First-principles data

HSE06+D3(BJ) predicts that C8H12O4 (#2) (pressure: 2 GPa) has a lowest optical phonon at the zone centre (negative if imaginary) of 91.37 cm⁻¹. HSE06 hybrid DFT gives Au4Nb (#87) a lowest optical phonon at the zone centre (negative if imaginary) of 81.80 cm⁻¹.